Simulation summary

Bi4Sb2Te9 (C2/m) (-1.5% uniaxial strain along [010]) was studied in PBE+D3(BJ), where its elastic strain energy equals 1.162 meV/atom and its σ_uniaxial (tensile > 0) equals -0.756 GPa.
Within MACE-MPA-0 (machine-learned potential), AsGa4PSb2 (Cm) (-2% biaxial strain in the (001) plane) is found to have an elastic strain energy of 6.339 meV/atom and an avg. in-plane stress (+ = tension) of -2.009 GPa.
Within r2SCAN, GeBiSbTe4 (C2/m) (+1% biaxial strain in the (010) plane) is found to have an elastic strain energy of 1.598 meV/atom and an avg. in-plane stress (+ = tension) of 0.773 GPa.
Within rigid-ion Morse (force field), O8Si3Zr (Fmm2) (-3% uniaxial strain along [001]) is found to have an elastic strain energy of 4.431 meV/atom and a σ_uniaxial (tensile > 0) of -2.099 GPa.
Within PBE, the scandium aluminum gallium nitride ScAlGa2N4 (R3m) (-0.8% biaxial strain in the (0001) plane) is found to have an elastic strain energy of 2.252 meV/atom and an avg. in-plane stress (+ = tension) of -4.411 GPa.
Na2CuF4 (P21/c) (+1.5% biaxial strain in the (100) plane) was studied in PET-OMat-S (machine-learned potential), where its elastic strain energy equals 1.425 meV/atom and its avg. in-plane stress (+ = tension) equals 1.169 GPa.
LaH3 (Fm-3m) (-0.5% uniaxial strain along [110]) was studied in MACE-MPA-0 (machine-learned potential), where its elastic strain energy equals 0.098 meV/atom and its σ_uniaxial (tensile > 0) equals -0.582 GPa.
Within rigid-ion Morse (force field), ordered Zr0.5Ti0.5O2 (I-4m2) (+1.6% biaxial strain in the (001) plane, other dimensions held) is found to have an elastic strain energy of 10.36 meV/atom and an avg. in-plane stress (+ = tension) of 7.621 GPa.